| compound | symmetry | functional | remark | result | experimental value |
|---|---|---|---|---|---|
| Sr2CuZnO4 | P4/mmm | r2SCAN | - | volume per atom 13.5 Å³/atom | - |
| DyIr2Sb | P6_3/mmc | PBE | 4f moments left out | net magnetic moment μ 0.00 μ_B/atom | - |
| TiRh6Si4 | P-6m2 | r2SCAN | - | calculated band gap Eg 0.00 eV | - |
| chalcopyrite CuFeS2 | - | r2SCAN linear response, Monte Carlo | - | antiferromagnetic ordering temperature T_N from linear-response exchange parameters 718 K | Néel temperature 815 K |
| Lu2Os3Be | P6_3/mmc | r2SCAN | - | calculated band gap Eg 0.00 eV | - |
| (SCl2)(PSCl3) | P1 | r2SCAN+D4 | - | volume per atom 29.4 Å³/atom | - |
| alpha-PtO2 | P-3m1 | r2SCAN | - | formation energy -0.57 eV/atom | PtO2 (phase not stated): formation enthalpy -133.3 kJ/mol |
| Mn4Sb2Te | I-4m2 | r2SCAN+rVV10 | - | formation energy -0.21 eV/atom | - |